{"compound": "AsTe3", "space_group": "P321", "method": "r2SCAN+rVV10", "formation energy [eV per atom]": 0.13}
{"compound": "ScZr2Al", "space_group": "P4/mmm", "method": "r2SCAN with the RPA's correction", "mean energy of a set of vacancies with the RPA's correction [eV]": 2.12}
{"compound": "LiAlGeTe4", "space_group": "I-4", "system": "(100) surface, slab: large", "method": "the study of adsorption in HSE06+D4 (starting from r2SCAN+rVV10's structures)", "adsorption energy of H by HSE06+D4 [eV]": -0.23}
{"compound": "WO3", "space_group": "P63cm", "method": "r2SCAN+U", "calculated least direct gap [eV]": 2.47, "measured": "WO3 (P21/c): smallest direct gap = 3.5 eV (direct optical gap, photoelectrochemical)"}
{"compound": "BaLaPd2", "space_group": "Pmn21", "method": "r²SCAN", "magnetic moment [μB per atom]": 0.00}
{"compound": "Li2BaMg2Si2 (01-15)", "space_group": "R-3m", "method": "r2SCAN+rVV10", "surface energy [J/m²]": 0.82}
{"compound": "PdSe", "space_group": "P42/mbc", "method": "r²SCAN", "formation energy [eV per atom]": -0.39}
{"compound": "LaGeSe3 (0001)", "space_group": "R-3", "method": "r2SCAN+rVV10", "ionization energy [eV]": 6.31}